| formula | method | remark | zero-point energy correction at the permeation transition state relative to the free gas [eV] |
|---|---|---|---|
| one He atom on free-standing monolayer 1H-MoS2 with a hole of one ring (three Mo and three S columns) | r2SCAN+rVV10 | the empty sheet may be in a higher spin state | 0.018 |